| compound | space group | system | functional | remark | lattice strain perpendicular to the (001) planes [%] |
|---|---|---|---|---|---|
| As₃GaIn₂ | I4̄m2, #119 | -1.2% biaxial strain in the (001) plane | PBEsol | - | 1.239 |
| Hf₂Rh₃Zn₃ | P4mm, #99 | +0.5% biaxial strain in the (001) plane | PBE | - | -0.681 |
| MgNiH2 | P4/mmm | +3% biaxial strain in the (001) plane | PBEsol | doubtful | -2.424 |
| L10 PdPt | - | -1.5% biaxial strain in the (001) plane | PBEsol | - | 2.152 |